With r2SCAN meta-GGA, we obtain for MgVB$_4$ [Immm, orthorhombic] (no spin) a calculated band gap of 0.00 eV.
With GGA-PBE, we obtain for Sc$_2$H [P-3m1, trigonal] a density of 2.92 g/cm³, an energy above competing phases of 29 meV/atom, a cohesive energy of 3.81 eV/atom and a states at Fermi level of 0.82 per eV per atom.
Calculations on Na$_3$BiCdO$_5$ [P-1, triclinic] (compare: mixture) with GGA-PBE yield a volume in PBE of 13.59 Å³ per atom and a formation energy in PBE of -1.316 eV per atom.
Calculations on K$_3$AsTe$_4$ [Pnma, orthorhombic] with r2SCAN+rVV10 yield a calculated band gap of 0.68 eV.